compound  space group  method  result
Ca2TiWO6  P21/c  r²SCAN+U shifted to the HSE06 gap  long-wavelength limit of the optical refractive index n∞ 2.67; ε_inf 7.14; n(589 nm) 1.08; long-wavelength Δn 0.109; birefringence Δn at 589 nm 0.815; threshold energy for direct absorption of 1 per micrometer 1.21 eV
Ba3CdU2S9  P-3m1  r²SCAN+rVV10 shifted to the HSE06 gap  long-wavelength limit of the optical refractive index n∞ 2.55; ε_inf 6.49; n(589 nm) 2.89; long-wavelength Δn 0.011; birefringence Δn at 589 nm 0.092; threshold energy for direct absorption of 1 per micrometer 2.26 eV
C12H12N2O3  P-1  r²SCAN+rVV10 shifted to the HSE06 gap  long-wavelength limit of the optical refractive index n∞ 1.84; ε_inf 3.40; n(589 nm) 1.93; long-wavelength Δn 0.483; birefringence Δn at 589 nm 0.604; threshold energy for direct absorption of 1 per micrometer 2.66 eV
C36H38N4O2  C2  r²SCAN+rVV10 shifted to the HSE06 gap  long-wavelength limit of the optical refractive index n∞ 1.80; ε_inf 3.24; n(589 nm) 1.87; long-wavelength Δn 0.314; birefringence Δn at 589 nm 0.383; Abbe number (νd) 13
HoHS  P-6m2  r²SCAN shifted to the HSE06 gap  long-wavelength limit of the optical refractive index n∞ 2.61; ε_inf 6.81; n(589 nm) 2.76; long-wavelength Δn 0.030; birefringence Δn at 589 nm 0.059; threshold energy for direct absorption of 1 per micrometer 3.05 eV
KBeScF6  P21/m  r²SCAN shifted to the HSE06 gap  long-wavelength limit of the optical refractive index n∞ 1.47; ε_inf 2.17; n(589 nm) 1.48; long-wavelength Δn 0.022; birefringence Δn at 589 nm 0.023; Abbe number (νd) 96
tin niobate  R3m  r²SCAN shifted to the HSE06 gap  long-wavelength limit of the optical refractive index n∞ 2.30; ε_inf 5.28; n(589 nm) 2.40; long-wavelength Δn 0.068; birefringence Δn at 589 nm 0.070; Abbe number (νd) 18
Ag2MnSnSe4  Pmn21  r²SCAN+rVV10 shifted to the HSE06 gap  long-wavelength limit of the optical refractive index n∞ 2.73; ε_inf 7.48; n(589 nm) 2.77; long-wavelength Δn 0.077; birefringence Δn at 589 nm 0.410; threshold energy for direct absorption of 1 per micrometer 1.21 eV
TlAcCl  R-3m  r²SCAN+rVV10 shifted to the HSE06 gap  long-wavelength limit of the optical refractive index n∞ 3.72; ε_inf 13.9; n(589 nm) 4.64; long-wavelength Δn 0.539; birefringence Δn at 589 nm 0.047; threshold energy for direct absorption of 1 per micrometer 1.19 eV
Na3Nd3ZrSe8  R-3m  r²SCAN+rVV10 shifted to the HSE06 gap  long-wavelength limit of the optical refractive index n∞ 2.48; ε_inf 6.17; n(589 nm) 2.76; long-wavelength Δn 0.214; birefringence Δn at 589 nm 0.338; threshold energy for direct absorption of 1 per micrometer 2.41 eV
FrLuO2  P63/mmc  r²SCAN shifted to the HSE06 gap  long-wavelength limit of the optical refractive index n∞ 2.00; ε_inf 4.01; n(589 nm) 2.04; long-wavelength Δn 0.071; birefringence Δn at 589 nm 0.070; Abbe number (νd) 36
rhodium(III) sulfide  Pbcn  r²SCAN shifted to the HSE06 gap  long-wavelength limit of the optical refractive index n∞ 4.11; ε_inf 16.9; n(589 nm) 5.56; long-wavelength Δn 0.136; birefringence Δn at 589 nm 0.719; threshold energy for direct absorption of 1 per micrometer 1.58 eV